{"formula": "interstitial H near the Ge(001)/SiO₂ interface", "case": "depth of 2.4 Å in amorphous SiO₂ from interface 2, 1 O neighbor(s) in charge state +1, 1 H neighbor(s) in charge state -1", "xc": "DFT-r2SCAN", "remark": "one site in one model; one charge is only metastable; the defect moves or rebonds away from this site; its depth differs with its charge; the same calculation in HSE06 missed its lab check", "Fermi energy relative to the Ge VBM at which charge states +1 and 0 are equally stable [eV]": 1.14}
{"formula": "germanium monovacancy near the interface of Al₂O₃ with the (001) face of germanium", "case": "in Ge, d = 7.6 Å from interface 1 (top Ge(001) face/Al₂O₃), site CN = 4 (Ge)", "xc": "HISS", "remark": "one site in one model; a nearby site is lower; a lower state of another sort isn't counted; not converged with the cell's size; the same calculation in HSE06 missed its lab check", "Fermi energy relative to the Ge VBM at which charge states -2 and -3 are equally stable [eV]": 0.77}
{"formula": "O vacancy close to the Ge(111)/GeO₂ interface", "case": "2-coordinated site (all Ge) in amorphous GeO₂, 3.0 Å away from interface 1", "xc": "DFT-HSE06", "remark": "one site in one model; a metastable level; not converged with the cell's size; this method missed its lab check", "Fermi energy relative to the Ge VBM at which charge states +2 and +1 are equally stable [eV]": 0.04, "E_CBM(Ge) − ε(+2/+1) [eV]": 0.63, "ε(+2/+1) − E_VBM, a-GeO₂ [eV]": 3.42, "conduction band minimum of amorphous GeO₂ minus the (+2/+1) charge transition level [eV]": 1.76}
{"formula": "interstitial H near the interface of pseudomorphic Ge on Si(001)", "case": "6.8 Å into the Si from interface 1, bonded to 2 Si at charge +1, bonded to 1 Si at charge -1", "xc": "HISS", "remark": "one site in one model; one charge is only metastable; the same calculation in HSE06 missed its lab check", "Fermi energy relative to the Ge VBM at which charge states 0 and -1 are equally stable [eV]": -0.11}